| formula | space group | case | theory | result |
|---|---|---|---|---|
| Ti9Pt7N2 | Pm-3m, cubic | no spin | r²SCAN | theoretical density 11.72 g cm⁻³; cohesive energy (E_coh) 6.18 eV/atom; N(EF) 0.944 per eV per atom |
| Cu3Al4SbSe6 | R3 | - | HSE | calculated direct band gap 2.42 eV; calculated Eg (with SOC) 2.33 eV |